Calculations on the reaction [C4H9S]* + Hf(NMe2)4 → NMe2* + [C4H9S]Hf(NMe2)3 (Hf(NMe2)4 = tetrakis(dimethylamido)hafnium) at a full inhibitor layer of butanethiol (bound by BuSH → C4H9S* + ½ H2; 5.3 per nm²), less one molecule per cell, on (2×1) oxygen-covered W(110) surface (½ ML in threefold sites) (1.70 nm² of surface per supercell) with r2SCAN+rVV10 (remark: not checked against measurements; from a constrained structure, not a true saddle; the reference layer relaxed to a lower form) yield a ΔETS (vs. separated reactants) of 2.21 eV and a reaction barrier from the adsorbed state of 2.87 eV.
Calculations on the reaction O-H* + NiCp2 → O-Ni(C5H5)* + CpH (NiCp2 = bis(cyclopentadienyl)nickel) on amorphous SiO2 film surface with an areal OH density of 4.1/nm² (1.45 nm² of surface per supercell) with r2SCAN+rVV10 (remark: this method missed its lab check on barriers; one patch of a glass that a learned potential made; the reference surface relaxed to a lower form; the slab has a lower form) yield a ΔETS (vs. separated reactants) of 0.21 eV.